Simulation summary

## β-Ga2O3 [C2/m], K on Ga's site, charge +2, spin 2, on the Ga site with 4 O at a mean 1.84 Å, about C1 symmetry, nucleus: Ga with 6 O at 1.87 to 2.10 Å, 5.26 Å from the atom with the most spin
DD-PBE0 on HSE06 geometries results
remark: a lower, rearranged state exists; the ground state is unsure; the isotropic part lacks core polarization
gallium-69 contact hyperfine constant: -25.6 MHz
b(⁶⁹Ga) (axial hf term, A∥ = a + 2b): 0.29 MHz

## wurtzite GaN [No. 186], Mn dopant on a Ga site complexed with a Sc dopant on a Ga site, charge +1, spin 3/2, about Cs symmetry, nucleus: Ga with 4 N at 1.93 to 2.01 Å, 3.15 Å from the atom with the most spin, mean of 2 alike
PBEsol on HSE06 geometries results
remark: the isotropic part lacks core polarization
gallium-69 contact hyperfine constant: 23.2 MHz
b(⁶⁹Ga) (axial hf term, A∥ = a + 2b): 1.63 MHz